Simulation summary

When monoclinic SnTaNbO6 (Cm) is calculated with SevenNet-0 (machine-learned potential), the mean atomic volume is 15.4 Å³ per atom. We ran HSE06 on orthorhombic Cr3ReFe2Al2 (Fmmm) and found that its mean atomic volume is 11.8 Å³ per atom. When Ru2NiAl3 (P4/mmm) is calculated with LDA, the mean atomic volume is 12.5 Å³ per atom. We ran r²SCAN on triclinic Ti2NiAl9 (P-1) and found that its ΔHf is -0.25 eV per atom.